crystal  symmetry  case  method  calculated band gap in LDA [eV]
MgPt  #198  compare: structure  LDA  0.00
KTl₂  #227  compare: structure  LDA  0.00
Ti2B2O  P-6m2  compare: mixture  LDA  0.00
V₂B₃  #63  compare: mixture  LDA  0.00